DFT results

TiMoP (No. 31) (biaxial ε_∥ = +1.2%, (001) plane) was studied in DFT-PBEsol, where its lattice constant a equals 3.340 Å, its lattice constant b equals 6.585 Å, its lattice constant c equals 7.751 Å, its density equals 6.811 g/cm³, its mean distance to the nearest neighbour equals 2.445 Å and its shortest distance from Ti to its first shell of neighbours equals 2.405 Å.
GaSn₃ (No. 225) (constrained to the GaPb₃ lattice) was studied in DFT (LDA) (remark: doubtful), where its density of states within about 0.2 eV of the Fermi level equals 0.690 states/eV per atom and its mean Fermi velocity equals 8.986 10⁵ m/s.
CuSnO₂ (No. 99) was studied in PBE+D3(BJ), where its density of states within about 0.2 eV of the Fermi level equals 0.456 states/eV per atom and its mean Fermi velocity equals 3.253 10⁵ m/s.
Within PBE+D3(BJ), CoCuSb6 (Pmn21) (+3% uniaxial strain along [010]) is found to have a lattice constant a of 4.012 Å, a lattice constant b of 8.482 Å, a lattice constant c of 10.61 Å, a density of 7.851 g/cm³, a mean distance to the nearest neighbour of 2.642 Å and a shortest distance from Co to its first shell of neighbours of 2.591 Å.
Within HSE06@PBE, h-boron nitride (No. 194) (+2% uniaxial deformation along [112̄0], cell otherwise fixed) is found to have a theoretical band gap of 4.71 eV. As measured, unstrained BN (hexagonal, P63/mmc) has a band gap of 5.9 eV (direct).
MgTiCo₆C₂ (No. 123) (-1% axial strain in the [100] direction) was studied in DFT-PBEsol, where its volume equals 10.2 Å³ per atom.
NbWSi₄ (No. 12) (biaxial ε_∥ = +1.5%, (100) plane) was studied in PET-OMat-S (machine-learned potential), where its volume equals 14.6 Å³ per atom.
Zn₂HfSnN₄ (No. 7) (+1.5% uniaxial deformation along [010], cell otherwise fixed) was studied in DFT-PBE (remark: doubtful), where its hole mass (harmonic mean over directions) equals 1.496 m_e.
Within rVV10, CdSn₅Se₆ (No. 35) (+1% uniaxial deformation along [010], cell otherwise fixed) is found to have a mean distance to the nearest neighbour of 2.900 Å, a shortest distance from Cd to its first shell of neighbours of 2.739 Å and a longest distance from Cd to its first shell of neighbours of 2.739 Å.
In₂Ga₃AlN₆ (No. 8) was studied in DFT (LDA) (remark: doubtful: it includes the strain energy of another functional's geometry), where its formation energy equals -0.72 eV per atom.
WAsI (No. 6) was studied in rev-vdW-DF2, where its density of states within about 0.4 eV of the Fermi level equals 0.515 states/eV per atom.
Within DFT-PBEsol, CSi₃ (No. 156) is found to have a volume of 14.5 Å³ per atom.
Within SevenNet-0 (machine-learned potential), FeCo4Ni (P3m1) (+1% biaxial strain in the (0001) plane, other dimensions held) is found to have an energy relative to the unstrained cell of 1.982 meV/atom and a mean in-plane stress, positive in tension of 2.960 GPa.
cubic strontium titanium oxide (+3% (001) biaxial strain, out-of-plane dimension fixed) was studied in DFT-PBEsol (remark: doubtful), where its energy relative to the unstrained cell equals 26.19 meV/atom.
Cs2TlScBr6 (Fm-3m) was studied in PET-OMAD-S (machine-learned potential), where its volume equals 37.6 Å³ per atom.
Within PET-OMat-S (machine-learned potential), MgZn3S4 (P3m1) (+0.75% biaxial strain in the (0001) plane) is found to have a volume of 21.1 Å³ per atom.